DFT results

compound, space group, system, method, relative change in resistivity for a tenfold reduction in the assumed scattering rate [%], DMFT power factor in the paramagnetic state at 600 K [μW/(cm K²)], electronic thermal conductivity κe in the paramagnetic state at 600 K from DMFT [W/mK]
MnCoAl2, I4/mmm, "double counting: fixed, bands: r2scan, kelvin: 600", r2SCAN+DMFT at 600 K with a fixed double counting, 26, 0.7, 14.4